Crystal; Symmetry; Functional; λ_dip (reflectance) [nm]; Reflectance at the dip [%]
Sr2Cu3AgAs4 (strontium copper silver arsenide); P-4m2, tetragonal; r²SCAN; 590; 28
Sc-Nb-Ru compound ScNbRu2; P4/mmm, tetragonal; r²SCAN; 410; 51
SrFeZnGa2; P4/mmm; r²SCAN; 490; 50
cubic FeBaO3; Pm-3m, cubic; r2SCAN+U; 560; 23
Mg3AuGa3Ge2; P-62m; r²SCAN; 520; 60
CaAgBi; P-62m; r2SCAN+rVV10; 430; 49
Ti4Rh7Ge6 (titanium rhodium germanide); Im-3m, cubic; r²SCAN; 530; 52
Rh2Cu; P-3m1; r²SCAN; 430; 69